| formula | case | functional | remark | result |
|---|---|---|---|---|
| free-standing (10-10) film of 2 cation layers cut from hexagonal (P-3m1) La2O3 | indexed on a 3.9 × 3.9 × 6.1 Å cell, bare | one-shot HSE06 on r2SCAN+rVV10 orbitals and geometries | not checked against measurements; it may have no barrier to the lower form; only metastable; the k-mesh can miss a band edge | E_vac − E_VBM averaged over both surfaces 6.05 eV; electron affinity averaged over both surfaces 1.86 eV; calculated Eg (counting any surface states) 4.19 eV |
| free-standing (001) slab of nonpolar orthorhombic (Pbcn) Hf₀.₅Zr₀.₅O₂ with 6 cation layers | indexed on a 5.0 × 5.7 × 5.2 Å cell, Hf and Zr in alternate planes, bare | r2SCAN+rVV10 | the same calculation in HSE06 missed its lab check; the k-mesh can miss a band edge | ionization energy from the bulk VBM averaged over both surfaces 7.50 eV |